zinc-blende AsB, migration of the Au interstitial, path: the lowest for long-range travel, charge +1 / r²SCAN (remark: not checked against measurements) / migration barrier: 0.67 eV / migration volume (positive if pressure raises the barrier): 5.0 Å³ / slope of the migration barrier with tensile biaxial strain in the (001) plane (minimum over orientations): -102 meV/% / slope of the migration barrier with tensile biaxial strain in the (001) plane (maximum over orientations): 2 meV/% / slope of the migration barrier with tensile strain under uniaxial stress along [110] (minimum over orientations): -113 meV/% / slope of the migration barrier with tensile strain under uniaxial stress along [110] (maximum over orientations): 115 meV/%